| Crystal | Space group | System | Functional | Remark | Result |
|---|---|---|---|---|---|
| amorphous ternary oxide containing indium and zinc in a mole ratio of 1 to 2 | - | Zn atom (bonded to 4 O; 3.36 Å from the defect) at interstitial H (charge -1; as H on metal; nearest metals In at 1.9 Å, Zn at 2.0 Å, In at 2.2 Å, In at 3.2 Å and In at 3.2 Å) | LAK on r²SCAN geometries | such values missed their lab check; a learned potential made the glass; usually not the lowest form at this charge | ⁶⁷Zn NQCC (C_Q) -25.6 MHz |
| amorphous ternary oxide containing indium and gallium in a mole ratio of 3 to 1 | - | O atom (bonded to 2 In and 1 Ga; 3.99 Å from the defect) at interstitial H (charge +1; as a hydroxyl; nearest metals In at 2.4 Å, In at 2.4 Å, In at 2.8 Å, In at 2.9 Å and In at 2.9 Å) | DFT (r2SCAN) | such values missed their lab check; a learned potential made the glass; the sign means little, as η is near 1 | NQCC C_Q for ¹⁷O 3.81 MHz; EFG asymmetry parameter η 0.95 |
| solid C16H41N3Si3 (SMILES CC(C)N=C(N(C(C)C)[Si](C)(C)C)N([Si](C)(C)C)[Si](C)(C)C) | - | molecular solid, space group: P-1, formula units per primitive cell: 2 | rev-vdW-DF2 | this method missed its lab check on differences between like compounds | ZPE correction to the sublimation energy -0.6 kJ/mol |
| the reaction acac* → CH3C(O)CHC(CH2)O* + H* on Al-terminated Ni2Al3(10-11) | - | acac: acetylacetonate | r²SCAN+rVV10//rev-vdW-DF2 | the same calculation in rev-vdW-DF2 missed its lab check | activation barrier relative to the adsorbed reactant 0.92 eV |
| C | Fd-3m | W on C's site, charge 0, spin 1, about Td symmetry, nucleus: C with 4 C at 1.50 to 1.56 Å, 2.59 Å from the atom with the most spin, mean of 12 alike | DD-PBE0 on HSE06 geometries | - | ¹³C isotropic hyperfine parameter a_iso 24.9 MHz; ¹³C anisotropic hyperfine parameter b (A∥ = a + 2b) 1.64 MHz; Voronoi spin population of the atom 0.028 electrons |
| the reaction HCOOH* → COOH* + H* on Ru(10-15) precovered with 8.9 CO per nm² | - | 1.35 nm² cell | r²SCAN+rVV10//rev-vdW-DF2 | the same calculation in rev-vdW-DF2 missed its lab check on clean surfaces' barriers; the layer rearranges into a higher form than its reference, and a lower one may exist; the barrier may be too high, as the path starts above the reactants' lowest state; the search may have missed a lower arrangement of the layer | activation barrier relative to the adsorbed reactant 0.50 eV; ETS − E(separately adsorbed products) 0.59 eV |
| clean wurtzite ZnO(10-10) slab | - | ordered monolayer of the phosphonic acid C11H23O3P (R-PO(OH)2 → RPO3H* + H*, R = undec-10-enyl, H* on a surface anion), Γ = 3.98 molecules nm⁻², 2/cell | BEEF-vdW on rev-vdW-DF2 geometries | this kind of calculation missed its lab check; such changes were mostly too negative; a proton has passed between the heads, so the equation gives their average form | ΔΦ (vacuum level shift, no band bending) 0.23 eV |
| 4H-SiC | #186 | carbon-vacancy pair (C(Si)–Va(Si)), on a hexagonal Si lattice site and a quasi-cubic Si lattice site, respectively, total spin moment 3 μB in the -1 charge state and 2 μB in the -2 charge state | HISS | the spin is unsure; such values missed their lab check | reorganisation energy λ for q = -1, starting at the q = -2 equilibrium geometry 0.38 eV; Huang–Rhys factor for lattice relaxation after the charge-state change -2 → -1, evaluated in charge state -1 5.3; effective phonon energy ħΩ in charge state -1, along the -1/-2 configuration coordinate 64 meV; reorganisation energy λ for q = -2, starting at the q = -1 equilibrium geometry 0.40 eV; Huang–Rhys factor for lattice relaxation after the charge-state change -1 → -2, evaluated in charge state -2 5.2; effective phonon energy ħΩ in charge state -2, along the -1/-2 configuration coordinate 71 meV |
| bare W(110) | - | C atom (bonded to H and 2 C, and to W of the surface; C-C 1.44 to 1.47 Å, C-surface W 2.19 Å; one of 2 alike) of intact adsorbed benzaldehyde, coverage 0.88 per nm² | r²SCAN+rVV10 | - | length of the C–H bond 1.08 Å; height above the topmost non-hydrogen atom of the adsorbate-free surface 2.2 Å |
| gaseous GeH3(NiPr2) | - | name: (diisopropylamino)germane | binary-encounter-Bethe (BEB) theory on Hartree-Fock orbitals with an ωB97M-V threshold | this method missed its lab check | maximum total electron-impact ionization cross section 22.4 Å² |
| cleavage of the Sn-O bond in SnF3-OSi(OH)3 (a model cluster for Sn silicate) by aqueous HCl | - | explicit solvation by 3 extra waters, 1 molar etchant in preassociated form, bond from metal to entering group formed first | ωB97M-V/SMD//B3LYP-D4 | this method missed its lab check; includes the metal's uptake of water; the metal may hold too few waters; forms with a further bridge, which can be much lower, were left out | electronic energy of the reactant complex relative to the isolated reactants -175.3 kJ/mol; electronic energy of the first transition state (Sn-Cl bond formation) relative to the separated reactants -136.8 kJ/mol; electronic energy of the first intermediate (bond intact, new non-water ligand on the metal) relative to the separated reactants -211.1 kJ/mol; relative electronic energy of TS2 (H transfer, separated reactants as zero) -195.6 kJ/mol; electronic energy, with respect to the isolated reactants, of the second intermediate with the bond unbroken and a new group other than H2O bound to the metal centre -202.8 kJ/mol; relative electronic energy of TS3 (Sn-O scission, separated reactants set to zero) -166.3 kJ/mol |
| the aqueous cleavage of the Zr-O bond of Zr(OH)3-OSi(OH)3 (a cluster model of a silicate of Zr) by F⁻ | - | 3 further explicit waters, etchant at 1 mol/L, a path on which the metal first binds the new group | LC-ωPBE-D3(BJ)/SMD//B3LYP-D4 | this method missed its lab check; includes the metal's uptake of water; the metal may hold too few waters; forms with a further bridge, which can be much lower, were left out | ΔG(separated reactants → product complex) at 25 °C -31.6 kJ/mol |
| cubic RuAl | #221 | vacancy-assisted lanthanum migration, begun from La on an Ru site and an Ru vacancy, lowest pair configuration with La relocated to an Al site | optB86b-vdW on r²SCAN geometries | not checked against measurements; an upper bound; activation energies built on it missed their lab check | migration energy for three-dimensional diffusion 2.69 eV; highest saddle-point energy for solute jumps, relative to the most stable solute–vacancy pair 1.64 eV |
| B–N bond cleavage in B(NH2)2–NHB(NH2)2 (cluster model of BN) by aqueous F⁻ | - | 3 additional explicit H₂O, etchant at 1 mol L⁻¹, associative reaction path | LC-ωPBE-D3(BJ)/SMD//B3LYP-D4 | this method missed its lab check; the change with temperature is unreliable | per-bond log10 TST rate (rate in s⁻¹) for 1 M etchant at T = 80 °C -7.7 |
| GeS2 with an amorphous structure | - | reaction S-S + H2 → S-H + H-S of one molecule with one S-S bond, at one 2.06 Å bond picked for a low transition state, for a low product and as typical, with the attacked S bonded to 1 S and 1 Ge, and the leaving S to 1 S and 1 Ge at an angle of 101° to the bond | transition-state theory on r²SCAN+rVV10 | not checked against measurements; a learned potential made the glass; other bonds change too; no tunnelling or back reaction | base-10 logarithm of the ZPE-inclusive rate prefactor in s⁻¹ at 25 °C 10.9; lg k at 400 °C (rate constant k in s⁻¹, reactant molecule already beside the bond) -5.2; log₁₀ k_eff (effective rate per bond in s⁻¹, equilibrium with 1 bar gas, 400 °C) -8.9; base-10 logarithm of the ZPE-inclusive rate prefactor in s⁻¹ at 400 °C 10.6; lg k at 900 °C (rate constant k in s⁻¹, reactant molecule already beside the bond) 1.3; log₁₀ k_eff (effective rate per bond in s⁻¹, equilibrium with 1 bar gas, 900 °C) -2.3 |
| W segregated to the coincidence interface between Rh(111) and Ti(0001) | - | 1 solute per 1.00 nm², 16:13 surface unit cell match, twist angle 13.9°, Ti strain 1.6% and 1.6% | DFT (r2SCAN) | not checked against measurements; an idealized interface, with no sites tried inside the Ti; the conductor would break within itself first | free-surface segregation energy of a solute from a substitutional site in bulk Rh to the Rh fracture surface (negative if bound) -0.30 eV |
| bare a-Al2O3 surface | - | surface Al atom (bonded to 3 O, and to N of the adsorbate; 0.2 Å below the adsorbate-free surface's top heavy atom) beside intact adsorbed HNMe2, surface concentration Γ = 0.90 nm⁻² | r²SCAN+rVV10 | one small patch, and a learned potential made the glass | smallest bond length d(Al–O) 1.70 Å; max. Al-O bond distance 1.80 Å; bond length between surface Al and adsorbate N 1.99 Å |
| rutile TiO2 | #136 | vanadium atom occupying a titanium lattice site, charge 0, spin 1/2, about C2v symmetry, nucleus: Ti with 6 O at 1.90 to 2.01 Å, 2.92 Å from the atom with the most spin, mean of 2 alike | hybrid DFT (HSE06) | hardly checked against measurements for such a metal; its structure isn't quite that of the measured centre | principal value of A(⁴⁷Ti) with the smallest magnitude -5.01 MHz; principal titanium-47 hyperfine parameter of intermediate magnitude -5.46 MHz; ⁴⁷Ti hyperfine matrix eigenvalue with the largest absolute value -5.73 MHz; core-polarization contribution to the ⁴⁷Ti isotropic hyperfine coupling 0.19 MHz |
| a-InGaZnO4 model prepared by cooling at 270 K/ps | - | Ga atom (bonded to 5 O; 3.99 Å from the defect) at an O vacancy with one H 2.1 Å away (charge -1; as H on metal; the missing O was bonded to 1 Ga and 3 Zn; the metals nearest to the vacant site are Ga at 1.7 Å, Zn at 1.8 Å, Zn at 2.0 Å, Zn at 2.6 Å and Zn at 2.7 Å) | LAK on r²SCAN geometries | such values missed their lab check; a learned potential made the glass; it may ionize in a larger cell; metals trap two of the electrons, and in HSE06 such forms are almost never as stable as charge +1; includes a lasting rearrangement of the glass | nuclear quadrupole coupling constant C_Q of ⁷¹Ga 14.7 MHz |
| amorphous In-Ga-Zn oxide (In:Ga:Zn = 1:3:6) | - | 12 non-hydroxyl O atoms (those within 4 Å of the defect) at interstitial H (charge -1; as a hydroxyl; nearest metals Zn at 2.4 Å, Ga at 2.4 Å, Ga at 2.6 Å, Ga at 2.8 Å and Zn at 3.1 Å) | DFT (r2SCAN) | not checked against measurements; a learned potential made the glass; metals trap two of the electrons, and in HSE06 such forms are almost never as stable as charge +1; without the cell's charged background, about 0.2 eV higher per unit of positive charge | mean O 1s binding energy shift in the initial-state approximation, relative to the same atoms without the defect -0.12 eV |
| wurtzite GaN | #186 | germanium-magnesium pair (Ge(Ga)–Mg(Ga)), charge 0, C1 symmetry, local vibrational mode: the 2nd highest of 4, in a phonon gap | HSE06 at r²SCAN's lattice | its lab check passed, but had no case like this | harmonic frequency ω 379 1/cm |
| bond scission step SiH2I2* → SiHI2* + H* on the Co/Si-terminated (100) facet of CoSi at an initial coverage of 5.1 I* per nm² | - | periodic surface cell of 1.17 square nanometres | RPBE//rev-vdW-DF2 | not checked against measurements; it may split as it lands; the layer rearranges into a higher form than its reference, and a lower one may exist; the search may have missed a lower arrangement of the layer | reaction energy relative to isolated adsorbed species, without coadsorbate interactions 1.33 eV |
| aqueous [Pd(C3H2O4)(OH)(H2O)]⁻ | - | square planar, singlet, ligand bound by 2 carboxyl O; ligand, in any protonation state: malonate | B3LYP-D4/C-PCM with no outer waters | - | O-H bond distance (most positive H) 0.973 Å; ZPE 243.1 kJ/mol; Pd coordination number 4 |
| hexagonal VSi2 | #180 | C40-type structure, tensile axis [0001], uniaxial stress state | DFT (r2SCAN) | - | tensile modulus at low strain 438 GPa |